{"formula": "Ti3Pt", "sg": "P63/mmc", "xc": "HSE06 hybrid DFT", "D(E) averaged from about 0.2 eV below to about 0.2 eV above EF [states/eV per atom]": 0.602}
{"formula": "Nb3Ru2Cu", "sg": "P4/mmm", "xc": "rev-vdW-DF2", "D(E) averaged from about 0.2 eV below to about 0.2 eV above EF [states/eV per atom]": 0.974}
{"formula": "MgCu2Sn", "sg": "P4/mmm", "xc": "MS1", "D(E) averaged from about 0.2 eV below to about 0.2 eV above EF [states/eV per atom]": 0.288}
{"formula": "TiW2Ir", "sg": "P42/mmc", "xc": "HSE06 hybrid DFT", "D(E) averaged from about 0.2 eV below to about 0.2 eV above EF [states/eV per atom]": 0.655}
{"formula": "ZrAgGa", "sg": "C2/m", "xc": "AM05", "D(E) averaged from about 0.2 eV below to about 0.2 eV above EF [states/eV per atom]": 0.623}
{"formula": "HfGa2Al3", "sg": "P-4m2", "xc": "LDA (VWN)", "D(E) averaged from about 0.2 eV below to about 0.2 eV above EF [states/eV per atom]": 0.392}
{"formula": "ordered Zr0.5Ti0.5GeSb", "sg": "P4mm", "xc": "optB86b-vdW", "D(E) averaged from about 0.2 eV below to about 0.2 eV above EF [states/eV per atom]": 0.412}
{"formula": "BaLaAuO4", "sg": "I4mm", "case": "in the unit cell of BaLaCuO4", "xc": "OFR2", "D(E) averaged from about 0.2 eV below to about 0.2 eV above EF [states/eV per atom]": 0.310}
{"formula": "LaYSiSe", "sg": "R3m", "case": "in the unit cell of LaYGeSe", "xc": "r2SCAN meta-GGA", "D(E) averaged from about 0.2 eV below to about 0.2 eV above EF [states/eV per atom]": 0.201, "Fermi velocity averaged over the Fermi surface [10⁵ m/s]": 3.672, "unscreened plasma energy averaged over polarisation directions [eV]": 1.564, "Drude plasma frequency for light polarized in the basal plane [eV]": 1.633, "unscreened plasma frequency along c [eV]": 1.415, "directionally averaged resistivity–mean free path product [10⁻¹⁶ Ω m²]": 89.59}
{"formula": "La2PdCuGe2", "sg": "P-6m2", "xc": "HSE06 hybrid DFT", "D(E) averaged from about 0.2 eV below to about 0.2 eV above EF [states/eV per atom]": 0.351, "GH [GPa]": 39.40, "VRH Young's modulus [GPa]": 102.3, "c11 [GPa]": 153.5, "c12 [GPa]": 78.55, "c13 [GPa]": 49.53}
{"formula": "NbWTiC3", "sg": "P3m1", "xc": "DFT (PBEsol)", "D(E) averaged from about 0.2 eV below to about 0.2 eV above EF [states/eV per atom]": 0.484, "GH [GPa]": 60.95, "VRH Young's modulus [GPa]": 167.2, "c11 [GPa]": 298.5, "c12 [GPa]": 176.8, "c13 [GPa]": 172.9}
{"formula": "V5Si", "sg": "Cmmm", "case": "at 4.5 GPa", "xc": "optB86b-vdW", "D(E) averaged from about 0.2 eV below to about 0.2 eV above EF [states/eV per atom]": 0.982}
{"formula": "HfMoSi", "sg": "Ima2", "xc": "r2SCAN meta-GGA", "D(E) averaged from about 0.2 eV below to about 0.2 eV above EF [states/eV per atom]": 0.525, "unscreened plasma energy averaged over polarisation directions [eV]": 2.353, "directionally averaged resistivity–mean free path product [10⁻¹⁶ Ω m²]": 28.51}
{"formula": "IrCuIn4", "sg": "P4/mmm", "xc": "OFR2", "D(E) averaged from about 0.2 eV below to about 0.2 eV above EF [states/eV per atom]": 0.472}
{"formula": "YScCd", "sg": "I4mm", "xc": "OFR2", "D(E) averaged from about 0.2 eV below to about 0.2 eV above EF [states/eV per atom]": 1.638, "Fermi velocity averaged over the Fermi surface [10⁵ m/s]": 1.896}
{"formula": "LuCuNO", "sg": "P4/mmm", "xc": "DFT-LDA", "D(E) averaged from about 0.2 eV below to about 0.2 eV above EF [states/eV per atom]": 0.537, "Fermi velocity averaged over the Fermi surface [10⁵ m/s]": 3.508}